Calculated properties

[MACE-MPA-0 (machine-learned potential)] tetragonal CrCu5 in P4/mmm, No. 123 (remark: not the ground state): shear modulus (Hill average) = 36.66 GPa, Young's modulus (Hill average) = 100.2 GPa, elastic constant C11 = 205.2 GPa, elastic constant C12 = 49.96 GPa, elastic constant C13 = 110.0 GPa, elastic constant C33 = 195.0 GPa